Computed values

With r²SCAN+rVV10, we obtain for CoSO4F (P-1, #2) a shear modulus of elasticity of 35 GPa and a Young's modulus of 87 GPa. Calculations on AlAg3 (P6_3/mmc, #194) with r2SCAN yield a shear modulus of elasticity of 25 GPa and a Young's modulus of 71 GPa. With r²SCAN+rVV10, we obtain for BiGa2As (I-42d, #122) a shear modulus of elasticity of 35 GPa and a Young's modulus of 87 GPa. With r2SCAN, we obtain for Ti4AlC3 (P63/mmc) a shear modulus of elasticity of 149 GPa and a Young's modulus of 352 GPa. Calculations on RhHf3 (I-42m, #121) with PBEsol yield a shear modulus of elasticity of 26 GPa and a Young's modulus of 73 GPa. Calculations on Sc3SiTe2 (C2/m) with r²SCAN+rVV10 yield a shear modulus of elasticity of 46 GPa and a Young's modulus of 114 GPa. Calculations on V3KO7 (Pmmn, #59) with r2SCAN yield a shear modulus of elasticity of 26 GPa and a Young's modulus of 62 GPa. With PBEsol, we obtain for Cd2Hg (I4/mmm, #139) a shear modulus of elasticity of 13 GPa and a Young's modulus of 35 GPa. With r²SCAN+rVV10, we obtain for La3AlC (Pm-3m) a shear modulus of elasticity of 37 GPa and a Young's modulus of 93 GPa. Calculations on Hf2CO (R-3m, #166) with r2SCAN yield a shear modulus of elasticity of 124 GPa and a Young's modulus of 314 GPa. With r2SCAN, we obtain for Ti6CN2 (P4_2/mnm, #136) a shear modulus of elasticity of 131 GPa and a Young's modulus of 324 GPa. Calculations on NbTaC2 (R-3m, #166) with PBEsol yield a shear modulus of elasticity of 226 GPa and a Young's modulus of 552 GPa.